Computed values

HgMgCl2Br2 [Cm] / HSE06@PBE / calculated energy band gap: 3.23 eV
BaSrAsI [R3m] / HSE06@PBE / calculated energy band gap: 1.96 eV
AlGaLi2O4 [C2/m], biaxial ε_∥ = +3%, (010) plane / mBJ / calculated energy band gap: 6.21 eV
phenacite-type germanium(IV) nitride / HSE06@PBE / calculated energy band gap: 3.63 eV